We ran HSE on Ti at the Zr position paired with Ge at the Zr position in monoclinic ZrO₂ [P2₁/c, monoclinic] (charge +1, spin 1/2, about C1 symmetry, nucleus: O with 1 Ge at 1.88 Å, 2 Zr at 2.26 to 2.77 Å and 1 Ti at 2.44 Å, 2.3 Å from the atom with the most spin) (remark: a lower, rearranged state exists) and found that its integrated p spin density inside the atomic PAW sphere is 0.209 electrons.

When Na at the Mg position paired with N at the O position in MgO [Fm3̄m, cubic] (charge 0, spin 1, about C2v symmetry, nucleus: O with 5 Mg at 2.02 to 2.12 Å and 1 Na at 2.22 Å, 3.08 Å from the atom with the most spin, mean of 4 alike) is calculated with HSE, the integrated p spin density inside the atomic PAW sphere is 0.020 electrons.

When N on O's site next to Ti on Hf's site in HfZrO4 [Pc] (polar orthorhombic phase, Hf and Zr in alternate (001) planes, charge 0, spin 1/2, on the O site with 2 Hf and 1 Zr at a mean 2.11 Å, about C1 symmetry, nucleus: O with 1 Hf at 2.10 Å, 2 Zr at 2.10 to 2.23 Å and 1 Ti at 2.32 Å, 2.69 Å from the atom with the most spin) is calculated with HSE (remark: this charge is never the stable one), the integrated p spin density inside the atomic PAW sphere is 0.030 electrons.

We ran HSE on Ir at the Hf position in monoclinic HfO₂ [P2₁/c, monoclinic] (charge +2, spin 3/2, about C1 symmetry, nucleus: O with 1 Ir at 1.86 Å and 2 Hf at 2.17 to 2.23 Å, 1.86 Å from the atom with the most spin) (remark: the ground state is unsure) and found that its integrated p spin density inside the atomic PAW sphere is 0.233 electrons.

We ran HSE on Ag at an interstitial site in sapphire (Al₂O₃) (charge +2, spin 1/2, about Ci symmetry, nucleus: O with 4 Al at 1.89 to 2.13 Å and 1 Ag at 2.18 Å, 2.18 Å from the atom with the most spin, mean of 2 alike) and found that its integrated p spin density inside the atomic PAW sphere is -0.006 electrons.

We ran HSE on an Al monovacancy paired with S at the N position in w-AlN (charge 0, spin 1, about Cs symmetry, nucleus: N with 3 Al at 1.88 to 1.89 Å, with the most spin, mean of 2 alike) and found that its integrated p spin density inside the atomic PAW sphere is 0.519 electrons.

When Be at an interstitial site paired with Fe at the Ga position in hexagonal GaN (charge +1, spin 2, about Cs symmetry, nucleus: Be with 3 N at 1.65 to 1.77 Å, 1 Fe at 2.24 Å and 4 Ga at 2.27 to 2.61 Å, part of the defect, 2.24 Å from the atom with the most spin) is calculated with HSE, the integrated p spin density inside the atomic PAW sphere is -0.005 electrons.

We ran HSE on Hf on La's site next to a vacancy of O in hexagonal La2O3 [P-3m1] (charge -3, spin 1, on the O site with 4 La at a mean 2.39 Å, about Cs symmetry, nucleus: O with 4 La at 2.35 to 2.48 Å, 5.91 Å from the atom with the most spin) (remark: the ground state is unsure) and found that its integrated p spin density inside the atomic PAW sphere is 0.002 electrons.

We ran HSE on P at the Si position paired with N at the O position in zircon-type HfSiO₄ (charge +1, spin 1/2, about Cs symmetry, nucleus: N with 1 P at 1.63 Å and 2 Hf at 2.24 to 2.32 Å, part of the defect and with the most spin) and found that its integrated p spin density inside the atomic PAW sphere is 0.532 electrons.

We ran HSE on Hf at the Ge position paired with Al at the Ge position in alpha-quartz GeO₂ (charge 0, spin 1/2, about C1 symmetry, nucleus: O with 1 Al at 1.81 Å and 1 Hf at 2.03 Å, with the most spin) (remark: HSE06, which gave the structure, may spread the hole too far) and found that its integrated p spin density inside the atomic PAW sphere is 0.563 electrons.

We ran HSE on O on the N site paired with Al at the Si position in sinoite (Si₂N₂O) (charge -1, spin 1/2, about C1 symmetry, nucleus: N with 3 Si at 1.72 to 1.75 Å, 1.75 Å from the atom with the most spin) (remark: this charge is never the stable one) and found that its integrated p spin density inside the atomic PAW sphere is 0.033 electrons.

When Sn at the Ga position paired with N at the O position in β-Ga₂O₃ [C2/m, monoclinic] (charge +1, spin 1/2, on the Ga site with 6 O at a mean 2.00 Å and the O site with 3 Ga at a mean 1.87 Å, about Cs symmetry, nucleus: O with 3 Ga at 1.85 to 1.98 Å, 2.66 Å from the atom with the most spin) is calculated with HSE, the integrated p spin density inside the atomic PAW sphere is 0.051 electrons.

When interstitial N in InGaZnO4 [P2/m] (Ga and Zn ordered in rows, charge 0, spin 1/2, about Cs symmetry, nucleus: N with 1 O at 1.34 Å, 1 Ga at 1.91 Å and 1 In at 2.18 Å, part of the defect and with the most spin) is calculated with HSE, the integrated p spin density inside the atomic PAW sphere is 0.494 electrons.

We ran HSE on N on O's site next to Na on Zn's site in wurtzite ZnO [P63mc] (charge -1, spin 1/2, about C3v symmetry, nucleus: N with 3 Zn at 1.93 Å and 1 Na at 2.30 Å, part of the defect and with the most spin) and found that its integrated p spin density inside the atomic PAW sphere is 0.545 electrons.

We ran HSE on Zn on Y's site in cubic Y2O3 [Ia-3] (charge +2, spin 3/2, on the Y site with 6 O at a mean 2.28 Å, about C3 symmetry, nucleus: O with 1 Zn at 1.94 Å and 3 Y at 2.30 to 2.36 Å, 2.91 Å from the atom with the most spin, mean of 3 alike) (remark: a lower, rearranged state exists; the ground state is unsure) and found that its integrated p spin density inside the atomic PAW sphere is 0.044 electrons.

When Zr on Si's site next to interstitial Li in alpha-quartz SiO2 [P3221] (charge 0, spin 1/2, about C2 symmetry, nucleus: O with 2 Si at 1.61 Å, 3.39 Å from the atom with the most spin, mean of 2 alike) is calculated with HSE, the integrated p spin density inside the atomic PAW sphere is 0.004 electrons.